First-principles data

RuO<sub>2</sub> (ruthenium oxide) in P4<sub>2</sub>/mnm, neutral oxygen interstitial, 24-atom cell, Ru-rich by vdW-DF-cx (remark: doubtful: it includes the strain energy of another functional's geometry) -> defect formation energy 4.22 eV
(11-20) Pb2 S2 Sn1 Te1 surface in P3m1, 6.5 Å film by DFT (PBE) -> ionization energy 4.41 eV
orthorhombic perovskite potassium niobium oxide, neutral oxygen vacancy (5-fold site), 30-atom cell, from the pure elements by MACE-MPA-0 (machine-learned potential) -> defect formation energy 4.78 eV
Pd1 Zn1, thin (101)-oriented layer, about 9 Å thick, with Au for the outermost Zn by DFT (PBEsol) -> electronic DOS in a window of about ±0.2 eV centered on the Fermi energy 0.316 states/eV per atom
Cd2ZnSTe2 in Imm2 by Stillinger-Weber (force field) -> V/N 28.8 Å^3/atom
Nb1 Ta3 W4 in Pmmm by r2SCAN meta-GGA -> formation enthalpy -0.07 eV per atom
Al1 Ga1 In1 S6 Sc1 in R3 by DFT (PBE) -> alloy formation enthalpy from the R3 parent compounds In<sub>2</sub>GaAlS<sub>6</sub> and Sc<sub>2</sub>GaAlS<sub>6</sub> -1.339 meV/atom, orientationally averaged effective hole mass (harmonic average) 1.265 m₀
(010) Al2 As1 Ga1 P2 surface in Imm2, 7.9 Å film by DFT (PBE) -> surface formation energy 0.76 J m⁻²